{"compound": "CaZnHf2N4", "space_group": "Cmcm", "system": "Sc substituting for Ca, 1 in 4", "method": "SG4", "remark": "doubtful: it includes the strain energy of another functional's geometry", "substitution energy [eV]": -0.34}
{"compound": "Ba2Cu3O5", "space_group": "C2/m, no. 12", "system": "Cr substitutional on Cu (4-fold site), 1 of 15 replaced", "method": "DFT (r2SCAN)", "substitution energy [eV]": -2.66}
{"compound": "TiNbRh6In4", "space_group": "I4/mmm, no. 139", "method": "DFT-PBEsol", "mean atomic volume [Å³ per atom]": 16.0}
{"compound": "Cd5S3Te2", "space_group": "R3m, no. 160", "method": "Stillinger-Weber (force field)", "remark": "without LO-TO splitting", "highest optical phonon frequency at Γ [1/cm]": 361}
{"compound": "MgZnV2O6", "space_group": "Amm2", "method": "DFT (r2SCAN)", "remark": "doubtful", "average electron effective mass [mₑ]": 2.14}
{"compound": "Ga5P2As2Sb", "space_group": "C2, no. 5", "method": "DFT (LDA)", "calculated energy gap [eV]": 0.71}
{"compound": "Al2TeSe4", "space_group": "I4/m, no. 87", "method": "PET-OMat-S (machine-learned potential)", "mean atomic volume [Å³ per atom]": 28.6}
{"compound": "V2Ru", "space_group": "P-3m1, no. 164", "method": "DFT (r2SCAN)", "formation enthalpy [eV per atom]": -0.37}
{"compound": "SbAsS3", "space_group": "Pnma, no. 62", "method": "r2SCAN+D3(BJ)", "lattice parameter a [Å]": 11.26, "lattice parameter b [Å]": 3.706, "c lattice constant [Å]": 11.29}
{"compound": "Pd2Cu3", "space_group": "C2/m", "system": "neutral Cu vacancy (site 1 of 2), 30-atom cell", "method": "hybrid DFT (HSE06)", "electronic DOS in a window of about ±0.4 eV centered on the Fermi energy [states/eV per atom]": 0.207}
{"compound": "CaSe2O5", "space_group": "C2/c", "system": "(001) surface, 13.4 Å film", "method": "hybrid DFT (HSE06)", "IP [eV]": 7.34}
{"compound": "CaSnGeP2", "space_group": "R3m, no. 160", "method": "rev-vdW-DF2", "remark": "doubtful", "refractive index at a wavelength of 589 nm": 4.677}
{"compound": "Sc4AuZn3", "space_group": "P4/mmm, no. 123", "system": "Li substitutional on Zn (site 3 of 3), 1 of 12 replaced", "method": "DFT (r2SCAN)", "lattice parameter a [Å]": 4.737, "c lattice constant [Å]": 6.680, "average distance from the dopant site to its 8 nearest neighbors [Å]": 2.919, "ΔV/V (per-atom volumes) [%]": 0.481}
{"compound": "Rb2ScSbTe4", "space_group": "P2/m, no. 10", "method": "PET-OMAD-S+D3(BJ) (machine-learned potential)", "incompressibility [GPa]": 35}
{"compound": "Ti3Se", "space_group": "I-4, no. 82", "method": "DFT (LDA)", "calculated energy gap [eV]": 0.00}
{"compound": "La2ScAg", "space_group": "P4mm, no. 99", "system": "neutral Ag on the Sc site, 32-atom host supercell", "method": "DFT-PBEsol", "electronic DOS in a window of about ±0.4 eV centered on the Fermi energy [states/eV per atom]": 1.264}
{"compound": "wurtzite-kesterite Ag2ZnSiS4", "system": "Hg substitutional on Zn, 1 of 4 replaced", "method": "rMS-RPBEl", "remark": "doubtful: it includes the strain energy of another functional's geometry", "substitution energy [eV]": 1.34}
{"compound": "InSb5Se4Te5", "space_group": "Cm, no. 8", "system": "two-dimensional crystal, 1L", "method": "DFT (LDA)", "harmonic average of the effective mass of holes over crystal directions [mₑ]": 0.452}
{"compound": "AuCu2NiSn2", "space_group": "C2/m", "system": "(100) surface, 6.5 Å film", "method": "r2SCAN+rVV10", "specific surface energy [J m-2]": 1.09}
{"compound": "In3P2Sb", "space_group": "Cm, no. 8", "method": "r2SCAN0", "remark": "doubtful", "calculated widest gap in the density of states around E_F [eV]": 1.082, "calculated electronic gap between occupied and empty levels [eV]": 1.082}
{"compound": "Nb8Pd", "system": "thin (001)-oriented layer, thickness ≈ 14 Å, indexed as {110} in the underlying cubic cell, Ta substituted for the outermost Nb", "method": "DFT-PBEsol", "electron work function [eV]": 4.85}
{"compound": "Y2Au2Zn2Hg", "space_group": "C2/m, no. 12", "method": "hybrid DFT (HSE06)", "calculated energy gap [eV]": 0.00}
{"compound": "CsRbLi2SiO4", "space_group": "P-1, no. 2", "method": "DFT (r2SCAN)", "mean Cs–neighbor distance (5 nearest neighbors) [Å]": 3.084}
{"compound": "CuV2O6 (110)", "space_group": "P-1, no. 2", "system": "thickness t = 12.8 Å", "method": "DFT-PBEsol", "net magnetization [μB/atom]": 0.11}
{"compound": "ScMoO4F", "space_group": "C2/m, no. 12", "system": "neutral missing Sc atom, pure-element reservoirs, 28-atom supercell", "method": "DFT-PBEsol", "remark": "doubtful: the cell isn't fully relaxed", "defect formation energy [eV]": 16.33}
{"compound": "AcCuTeO6", "space_group": "P312", "system": "(11-20) surface, 10.4 Å film", "method": "r2SCAN+D3(BJ)", "largest single-site spin moment (m_max) [μ_B]": 1.017}
{"compound": "BaZnGa", "space_group": "P6_3/mmc, no. 194", "method": "r2SCAN+SOC", "electronic DOS in a window of about ±0.2 eV centered on the Fermi energy [states/eV per atom]": 0.805}
{"compound": "CdSn7O8", "space_group": "P4mm, no. 99", "system": "Au substitutional on Sn (site 1 of 7), 1 of 14 replaced", "method": "BEEF-vdW", "remark": "doubtful: the cells may differ in a second way, such as a distortion that only some of them made, so their differences needn't come from the stated change", "electronic DOS in a window of about ±0.4 eV centered on the Fermi energy [states/eV per atom]": 0.100}
{"compound": "GeP", "system": "O substitutional on P in a sheet, 1 of 18 replaced", "method": "DFT (r2SCAN)", "lattice parameter a [Å]": 3.609, "thickness excluding van der Waals radii [Å]": 4.627, "average distance from the dopant site to its 3 nearest neighbors [Å]": 2.014, "relative variation of the area per atom [%]": -1.228}
{"compound": "CsVN2", "space_group": "Fd-3m, no. 227", "method": "DFT-PBEsol", "average electron effective mass [mₑ]": 0.21}
{"compound": "AuSnInSe3 (010)", "space_group": "Cmcm, no. 63", "system": "thickness t = 13.9 Å", "method": "GAM", "conduction band minimum below the vacuum level [eV]": 3.78}
{"compound": "HfCo2", "space_group": "Fd-3m, no. 227", "system": "Fe substitutional on Co, 1 of 16 replaced", "method": "DFT-PBEsol", "electronic DOS in a window of about ±0.4 eV centered on the Fermi energy [states/eV per atom]": 1.283, "spin polarization near the Fermi level [%]": -9.80, "total spin magnetic moment of the cell [μ_B]": 3.88, "largest single-site spin moment (m_max) [μ_B]": 1.400}